Calculated properties

Task: estimate the r²SCAN+rVV10 result for ZnIr2Se4 [Fd-3m, cubic].
Answer: ρ_calc 8.90 g/cm³, energy above the convex hull of competing phases 38 meV/atom and cohesive energy 4.42 eV atom⁻¹

Task: estimate the r2SCAN meta-GGA result for VMoN2 [P-6m2].
Answer: ρ_calc 7.80 g/cm³, energy above the convex hull of competing phases 54 meV/atom, cohesive energy 5.87 eV atom⁻¹ and electronic density of states at the Fermi level N(EF) 0.48 per eV per atom

Q: What does r²SCAN+U give for Mn2TiO6 [Pnnm, orthorhombic]?
A: The ρ_calc is 4.85 g/cm³ and the energy above the convex hull of competing phases is 8 meV/atom.

Q: What does r²SCAN+rVV10 give for Ca3SiO4Br2 [P-1, triclinic]?
A: The ρ_calc is 3.52 g/cm³, the energy above the convex hull of competing phases is 15 meV/atom and the cohesive energy is 5.63 eV atom⁻¹.

Task: estimate the r2SCAN meta-GGA result for scandium zirconate [P-1, triclinic].
Answer: ρ_calc 4.81 g/cm³, energy above the convex hull of competing phases 21 meV/atom and cohesive energy 7.31 eV atom⁻¹

Q: What does r²SCAN+rVV10 give for LiCu4B10C10N10I5 [P1, triclinic]?
A: The ρ_calc is 3.75 g/cm³, the energy above the convex hull of competing phases is 44 meV/atom and the cohesive energy is 6.10 eV atom⁻¹.

Task: estimate the r2SCAN meta-GGA result for Hf2CdN [P63/mmc].
Answer: ρ_calc 12.00 g/cm³, energy above the convex hull of competing phases 2 meV/atom, cohesive energy 5.72 eV atom⁻¹ and electronic density of states at the Fermi level N(EF) 0.33 per eV per atom

Task: estimate the r²SCAN+rVV10 result for AlZr4Se8 [F-43m, cubic].
Answer: ρ_calc 5.41 g/cm³, energy above the convex hull of competing phases 27 meV/atom, cohesive energy 5.23 eV atom⁻¹ and electronic density of states at the Fermi level N(EF) 0.36 per eV per atom

Task: estimate the r2SCAN meta-GGA result for Ti2MoSi2N6 [P-3m1].
Answer: ρ_calc 4.81 g/cm³, cohesive energy 6.07 eV atom⁻¹ and electronic density of states at the Fermi level N(EF) 0.197 per eV per atom

Q: What does r2SCAN meta-GGA give for LiAlMo2N4 [P-3m1, trigonal]?
A: The ρ_calc is 6.36 g/cm³ and the cohesive energy is 5.37 eV atom⁻¹.

Q: What does optB86b-vdW give for Y2SnTe7 [Cmmm]?
A: The ρ_calc is 6.40 g/cm³, the energy above the convex hull of competing phases is 46 meV/atom and the electronic density of states at the Fermi level N(EF) is 0.33 per eV per atom.

Q: What does r2SCAN meta-GGA give for InGa12AlN14 [Pmc21, orthorhombic]?
A: The ρ_calc is 6.03 g/cm³, the energy above the convex hull of competing phases is 11 meV/atom and the cohesive energy is 4.50 eV atom⁻¹.

Q: What does r²SCAN+rVV10 give for Ba2CaBi2 [I-42d, tetragonal]?
A: The ρ_calc is 5.87 g/cm³, the energy above the convex hull of competing phases is 62 meV/atom, the cohesive energy is 3.44 eV atom⁻¹ and the electronic density of states at the Fermi level N(EF) is 0.01 per eV per atom.

Q: What does r2SCAN meta-GGA give for Li2HgSiO4 [I-42m, tetragonal]?
A: The ρ_calc is 5.74 g/cm³ and the cohesive energy is 4.59 eV atom⁻¹.

Task: estimate the r2SCAN meta-GGA result for calcium magnesium dioxide [R-3m, rhombohedral].
Answer: ρ_calc 3.48 g/cm³, energy above the convex hull of competing phases 93 meV/atom and cohesive energy 5.37 eV atom⁻¹

Task: estimate the r²SCAN+U result for K2Mn3Fe2O10 [C2/m, monoclinic].
Answer: ρ_calc 3.63 g/cm³ and energy above the convex hull of competing phases 0 meV/atom

Task: estimate the rev-vdW-DF2 result for SbTe [R-3m].
Answer: ρ_calc 6.12 g/cm³, energy above the convex hull of competing phases 16 meV/atom and electronic density of states at the Fermi level N(EF) 0.02 per eV per atom

Q: What does r2SCAN meta-GGA give for CoAl5(BO3)6 [P-3, trigonal]?
A: The ρ_calc is 3.83 g/cm³, the energy above the convex hull of competing phases is 13 meV/atom and the cohesive energy is 6.48 eV atom⁻¹.

Task: estimate the r2SCAN meta-GGA result for Pd2GaVO4 [R-3m].
Answer: ρ_calc 7.30 g/cm³, energy above the convex hull of competing phases 127 meV/atom, cohesive energy 5.01 eV atom⁻¹ and electronic density of states at the Fermi level N(EF) 0.16 per eV per atom

Q: What does r2SCAN meta-GGA give for Hf2CN [P4/mmm, tetragonal]?
A: The ρ_calc is 13.23 g/cm³, the energy above the convex hull of competing phases is 11 meV/atom, the cohesive energy is 7.89 eV atom⁻¹ and the electronic density of states at the Fermi level N(EF) is 0.21 per eV per atom.

Task: estimate the r2SCAN meta-GGA result for Be3Ge2O7 [P21, monoclinic].
Answer: ρ_calc 4.05 g/cm³, energy above the convex hull of competing phases 95 meV/atom and cohesive energy 5.57 eV atom⁻¹

Q: What does DFT (PBEsol) give for ordered Sn0.75Ge0.25 [Pmn21, orthorhombic]?
A: The ρ_calc is 5.63 g/cm³, the energy above the convex hull of competing phases is 67 meV/atom and the electronic density of states at the Fermi level N(EF) is 0.06 per eV per atom.

Task: estimate the r²SCAN+rVV10 result for CaGeTe2 [Pmn21, orthorhombic].
Answer: ρ_calc 5.09 g/cm³, energy above the convex hull of competing phases 60 meV/atom and cohesive energy 3.76 eV atom⁻¹

Task: estimate the r²SCAN+rVV10 result for LiSb2S4 [Fd-3m, cubic].
Answer: ρ_calc 3.88 g/cm³, energy above the convex hull of competing phases 84 meV/atom, cohesive energy 3.27 eV atom⁻¹ and electronic density of states at the Fermi level N(EF) 0.85 per eV per atom

Q: What does r2SCAN meta-GGA give for Hf3CoRh2Bi3 [Imm2, orthorhombic]?
A: The ρ_calc is 12.59 g/cm³, the energy above the convex hull of competing phases is 8 meV/atom and the cohesive energy is 5.21 eV atom⁻¹.

Q: What does r2SCAN meta-GGA give for AcPb3 [R-3m, rhombohedral]?
A: The ρ_calc is 10.87 g/cm³, the cohesive energy is 3.48 eV atom⁻¹ and the electronic density of states at the Fermi level N(EF) is 0.53 per eV per atom.

Q: What does r2SCAN meta-GGA give for Ba3ScBiSb2 [C2/m, monoclinic]?
A: The ρ_calc is 5.06 g/cm³, the energy above the convex hull of competing phases is 44 meV/atom and the cohesive energy is 3.68 eV atom⁻¹.

Task: estimate the r²SCAN+rVV10 result for CsHg2NbMo2Te2Se4 [Cm, monoclinic].
Answer: ρ_calc 7.61 g/cm³, energy above the convex hull of competing phases 33 meV/atom and cohesive energy 3.74 eV atom⁻¹

Task: estimate the r2SCAN meta-GGA result for Ga2Al2GeO8 [C2/m, monoclinic].
Answer: ρ_calc 4.91 g/cm³, energy above the convex hull of competing phases 5 meV/atom and cohesive energy 5.53 eV atom⁻¹

Task: estimate the r2SCAN meta-GGA result for Na4Ag2O [I4/mmm].
Answer: ρ_calc 4.28 g/cm³, energy above the convex hull of competing phases 134 meV/atom, cohesive energy 2.32 eV atom⁻¹ and electronic density of states at the Fermi level N(EF) 0.14 per eV per atom

Task: estimate the r2SCAN meta-GGA result for Hg3Ge18O6N20 [P-6, hexagonal].
Answer: ρ_calc 5.58 g/cm³, cohesive energy 4.35 eV atom⁻¹ and electronic density of states at the Fermi level N(EF) 0.04 per eV per atom

Q: What does r2SCAN meta-GGA give for MnTe2 [P-3m1]?
A: The ρ_calc is 6.29 g/cm³, the energy above the convex hull of competing phases is 2 meV/atom, the cohesive energy is 2.99 eV atom⁻¹ and the electronic density of states at the Fermi level N(EF) is 0.41 per eV per atom.
In experiments on MnTe2 (Pa-3), the density is 6.15 g/cm³ (from lattice constant).